| Formula | System | Method | Remark | Effective two-electron correlation energy (U_eff) [eV] |
|---|---|---|---|---|
| self-trapped holes (a peroxide at charge +2) in amorphous InGaZnO4 (cooled at 3 K/ps) | on atoms within a few Å of an O site at the top of the valence band, originally bonded to Zn at 1.89 Å, Zn at 1.94 Å, Zn at 1.99 Å, Zn at 2.10 Å | HSE06 (relaxed in HSE06) | a learned potential made the glass; not checked against measurements, and a related check on crystals missed; one site in one model; a lower form of another sort isn't counted | -1.50 |